Compound	Space group	System	Functional	Remark	Result
4H-silicon carbide	P6₃mc	Co_Si, 4H polytype, charge +1, on the Si site with 4 C at 1.89 to 1.90 Å, atom: Co with 4 C at 1.88 to 1.90 Å, part of the defect	r²SCAN	-	ground-state Bader charge of Co 0.74 e
clean (0001) surface of cobalt	-	surface Co atom (bonded to H and 9 Co; level with the adsorbate-free surface's top heavy atom; one of 2 alike) beside the adsorbed product of the step OMe* → H2C=O* + H* (earlier: OMe is adsorbed alone), coverage = 1.19/nm2	r2SCAN on r2SCAN+rVV10 geometries	the product may have lower forms	ground-state Bader charge of Co 0.08 e; Bader charge on Co in the core-hole state, including the charge of the hole -0.05 e; local spin magnetic moment on Co in the ground state 1.84 μB; Co local spin moment in the core-ionized state 0.48 μB
bare CoSi2(111), ending in a Si-Co-Si trilayer	-	surface Co atom (bonded to 7 Si, and to Ti of the adsorbate; 0.6 Å below the adsorbate-free surface's top heavy atom) beside reacted TiI4 (split into I3Ti (on Co and Si) and I (on Co and Si)), coverage 0.91 per nm²	r2SCAN on r2SCAN+rVV10 geometries	other products may be lower	ground-state Bader charge of Co -1.10 e; Bader charge on Co in the core-hole state, including the charge of the hole -0.79 e